Simulation summary

C$_{13}$H$_{11}$Cl$_2$CuN$_3$OS (P$\bar{1}$, no. 2)
functional: r2SCAN+rVV10
effective mass of electrons at an angle of 2° to the crystallographic b axis: 6.0 m0
m$_e$* (14° from c*): 22 m0

CsTlCaCl$_6$ (P312, no. 149)
functional: r2SCAN+rVV10
Cs 5p PDOS per atom integrated over occupied states: 6.0
Cs 5p-band center vs. VBM (occupied states): -5.49 eV
Tl 6s PDOS per atom integrated over occupied states: 1.0
Tl 6s-band center vs. VBM (occupied states): -5.23 eV
Tl 6p PDOS per atom integrated over occupied states: 1.3
Cl 3p PDOS per atom integrated over occupied states: 5.6

SrPd$_2$Pt (R$\bar{3}$m, no. 166)
functional: r2SCAN
reflectance at 450 nm: 53 %
reflectance at 550 nm: 57 %
reflectance at 633 nm: 57 %
reflectance at 650 nm: 57 %

LaMgCuSn$_2$ (I$\bar{4}$m2, no. 119)
functional: r2SCAN
E$_{form}$: -0.46 eV/atom

NiSbO(PO4)2 (Pnma)
functional: r2SCAN+U
calculated smallest valence-to-conduction band separation at the same k-point: 0.81 eV
calculated SOC-corrected band gap: 0.81 eV

CsCaCuF$_6$ (Imma, no. 74)
functional: r2SCAN shifted to the HSE06 gap
RI (long-wavelength limit): 1.59
ε$_{inf}$: 2.52
optical constant n at 589 nm: 1.63
Δn(λ → ∞): 0.089
birefringence Δn at 589 nm: 0.120
constringence: 18

LaMg$_2$Rh$_2$ (I4/mmm, no. 139)
functional: r2SCAN
ħω_p (intraband, unscreened): 4.18 eV
lowest of the three principal unscreened plasma energies: 3.59 eV
energy of the lowest plasmon mode: 9.75 eV
plasmonic FOM (−Re ε/Im ε) at 633 nm: 0.06
solar absorptivity of the opaque material: 41 %
visible light transmission (VLT) through a 10 nm film: 23 %

SrLaNi2P2 (No. 164)
functional: r2SCAN
unsigned quadrupole coupling constant (QCC) of La: 35.8 MHz
highest-frequency La NQR line: 7.68 MHz
V$_{zz}$(Ni): 4.77 ×10²¹ V/m²
asymmetry parameter of the electric field gradient at Ni: 0.00
unsigned quadrupole coupling constant (QCC) of Ni: 18.7 MHz
highest-frequency Ni NQR line: 9.35 MHz

CrRhIr$_3$ (Cm, no. 8)
functional: r2SCAN
shortest Cr–Ir distance: 2.65 Å
Ir–Ir nearest-neighbor distance: 2.66 Å
shortest Rh–Ir distance: 2.67 Å

HfRhIrIn (F$\bar{4}$3m, no. 216)
functional: r2SCAN
mean Bader charge on hafnium atoms: 1.79 e
mean Bader charge on rhodium atoms: -0.88 e
mean Bader charge on iridium atoms: -1.52 e
mean Bader charge on indium atoms: 0.61 e

ScCo$_6$Ge$_6$ (Imm2, no. 44)
functional: r2SCAN
partial DOS of Sc 3d states at E$_F$ per eV and Sc atom: 0.33
partial DOS of Co 3d states at E$_F$ per eV and Co atom: 0.45
partial DOS of Ge 4s states at E$_F$ per eV and Ge atom: 0.012
partial DOS of Ge 4p states at E$_F$ per eV and Ge atom: 0.13

KAgZnCl$_4$ (P2$_1$/m, no. 11)
functional: r2SCAN+rVV10 shifted to the HSE06 gap
n (E ∥ b, λ = 589 nm): 1.75
refractive index at 589 nm at 47° to the c axis: 1.77
RI at 589 nm (vibration direction 31° from a): 1.79

Sc$_2$Se$_2$S (Immm, no. 71)
functional: r2SCAN
electron effective mass for density of states calculations: 0.62 m0
300 K effective density of conduction-band states N$_C$: 1.2e+19 per cm³
energy distance from the lowest conduction band to the next: 1.19 eV
hole effective mass: 0.37 m0
hole DOS mass m$_{dh}$: 0.43 m0
effective density of states in the valence band at 300 K: 7.1e+18 per cm³

Cr$_3$B$_4$ (Immm, no. 71)
functional: r2SCAN
volume dependence of the magnetic moment, ∂ln m/∂ln V: 3.23
bulk modulus −V(∂P/∂V): 214 GPa

Sr$_3$Ni$_4$Cu$_4$ (I$\bar{4}$3m, no. 217)
functional: r2SCAN
Drude plasma frequency: 0.82 eV
square root of the mean-square Fermi velocity: 1.83 ×10⁵ m/s
product of resistivity and mean free path: 146 ×10⁻¹⁶ Ω m²

YPt$_3$ (P6$_3$/mmc, no. 194)
functional: r2SCAN
imaginary dielectric function ε$_2$ (interband only) at 0.5 eV: 58
imaginary dielectric function ε$_2$ (interband only) at 0.75 eV: 43
imaginary dielectric function ε$_2$ (interband only) at 1 eV: 28
imaginary dielectric function ε$_2$ (interband only) at 1.25 eV: 21
imaginary dielectric function ε$_2$ (interband only) at 1.5 eV: 19
imaginary dielectric function ε$_2$ (interband only) at 2 eV: 21

Ca3Pt8Sb (R3m)
functional: r2SCAN
ε′(633 nm): -0.26
imaginary part of the dielectric function at 633 nm: 21

Li3BS3 (Pnma)
functional: HSE06
calculated smallest valence-to-conduction band separation at the same k-point: 4.17 eV
calculated SOC-corrected band gap: 4.13 eV

Ta$_5$Nb$_6$Sb (Immm, no. 71)
functional: r2SCAN
mean Bader charge on tantalum atoms: -0.03 e
mean Bader charge on niobium atoms: 0.20 e
mean Bader charge on antimony atoms: -1.01 e

MgIn$_{12}$Bi$_7$ (R$\bar{3}$, no. 148)
functional: r2SCAN+rVV10
g(E$_F$): 0.42 per eV per atom

Sr$_2$Cu$_4$SbAs$_3$ (P$\bar{4}$m2, no. 115)
functional: r2SCAN
reflectance at 450 nm: 42 %
reflectance at 550 nm: 34 %
reflectance at 633 nm: 29 %
reflectance at 650 nm: 31 %

Tl$_4$Mg$_3$MnF$_{12}$ (Im$\bar{3}$m, no. 229)
functional: HSE06
calculated SOC-corrected band gap: 4.75 eV

Pt$_2$Sb (C2/m, no. 12)
functional: r2SCAN
absorption cross section per unit volume of a small sphere in water from 400 to 700 nm: 15 μm²/μm³
absorption cross section per unit volume of a small sphere in water from 700 to 1350 nm: 4.0 μm²/μm³

ErNiGa2 (Cmcm)
functional: r2SCAN
imaginary dielectric function ε$_2$ (interband only) at 3 eV: 12
imaginary dielectric function ε$_2$ (interband only) at 5 eV: 9.1

Tl$_2$PbPaBr$_8$ (P2/m, no. 10)
functional: r2SCAN+rVV10
mean Bader charge on thallium atoms: 0.70 e
mean Bader charge on lead atoms: 1.22 e
mean Bader charge on protactinium atoms: 2.31 e
mean Bader charge on bromine atoms: -0.62 e

Te$_6$O$_{11}$Cl$_2$ (Cmcm, no. 63)
functional: HSE06
calculated smallest valence-to-conduction band separation at the same k-point: 4.20 eV
calculated SOC-corrected band gap: 4.03 eV
calculated lowest direct energy gap with spin–orbit effects: 4.11 eV

CsGd$_2$CuTe$_4$ (C2/m, no. 12)
functional: r2SCAN+rVV10
mean atomic volume: 34.3 Å^3/atom

Na$_3$Tl$_3$MgCl$_8$ (R$\bar{3}$m, no. 166)
functional: r2SCAN+rVV10
V$_{zz}$(Mg): 0.099 ×10²¹ V/m²
asymmetry parameter of the electric field gradient at Mg: 0.00
unsigned quadrupole coupling constant (QCC) of Mg: 0.478 MHz
highest-frequency Mg NQR line: 0.143 MHz

Fr$_2$Cu$_2$HfSe$_4$ (C222, no. 21)
functional: r2SCAN+rVV10
energy above the ground-state hull: 3 meV/atom
D$_{calc}$: 6.86 g cm⁻³
energy of formation including the spin-orbit interaction: -1.128 eV/atom

Hf3Ag5 (P4/mmm)
functional: r2SCAN
imaginary dielectric function ε$_2$ (interband only) at 0.5 eV: 68
imaginary dielectric function ε$_2$ (interband only) at 0.75 eV: 59
imaginary dielectric function ε$_2$ (interband only) at 1 eV: 53
imaginary dielectric function ε$_2$ (interband only) at 1.25 eV: 36
imaginary dielectric function ε$_2$ (interband only) at 1.5 eV: 32
imaginary dielectric function ε$_2$ (interband only) at 2 eV: 26

CrRu$_3$ (Pmm2, no. 25)
functional: r2SCAN
mean Bader charge on chromium atoms: 0.80 e
mean Bader charge on ruthenium atoms: -0.27 e

MgIn (Pmma, no. 51)
functional: r2SCAN
V$_{zz}$(Mg): 0.26 ×10²¹ V/m²
asymmetry parameter of the electric field gradient at Mg: 0.41
unsigned quadrupole coupling constant (QCC) of Mg: 1.27 MHz
highest-frequency Mg NQR line: 0.369 MHz
V$_{zz}$(In): -3.10 ×10²¹ V/m²
asymmetry parameter of the electric field gradient at In: 0.03